Within DD-RSH-CAM with spin-orbit coupling, CuBS2 (Pna21, orthorhombic) is found to have a theoretical DD-RSH-CAM direct–fundamental gap difference E_g,dir − E_g of 0.21 eV.
Within PBEsol, Al5Rh3NiO (P-4m2, tetragonal) is found to have a V/N of 12.8 A^3/atom.
Within r²SCAN+rVV10, a (001)-oriented surface of TcSnTi2Zr4Se16 (C2/m, monoclinic) is found to have a WF of 5.78 eV.
Bi7SbO12 (Pm, monoclinic) was studied in r2SCAN, where its magnetization M equals 0.00 μB per atom.
The (10-1) surface of Mg15BeSnSi15As32 (P1) was studied in r2SCAN, where its surface energy per unit area equals 0.75 J/m2.
Within HSE06, BSb (F-43m, cubic) is found to have a V/N of 17.8 A^3/atom.
SrLi2SiO4 (I-42m, tetragonal) was studied in r2SCAN, where its formation energy from the elements equals -2.89 eV per atom.
Hg3Rh8Sc6 (P4/mmm, tetragonal) was studied in r2SCAN, where its V/N equals 17.3 A^3/atom.